* 4H-SiC (space group P63mc), C on Si's site next to N on C's site, 4H polytype, charge 0, spin 1/2, on the hexagonal site of C and the quasi-cubic site of Si, about Cs symmetry, nucleus: Si with 4 C at 1.88 to 1.91 Å, 2.66 Å from the atom with the most spin: HSE06 (remark: the isotropic part lacks core polarization) ²⁹Si Fermi contact term -58.5 MHz, anisotropic ²⁹Si hyperfine constant b (A∥ = a + 2b) -3.86 MHz
* diamond cubic Si, Ga substitutional complexed with a Co interstitial, charge 0, spin 1, about C3v symmetry, nucleus: Si with 4 Si at 2.34 to 2.39 Å and 1 Co at 2.45 Å, 2.45 Å from the atom with the most spin, mean of 3 alike: PBEsol on HSE06 geometries (remark: the isotropic part lacks core polarization) ²⁹Si Fermi contact term -2.52 MHz, anisotropic ²⁹Si hyperfine constant b (A∥ = a + 2b) 1.23 MHz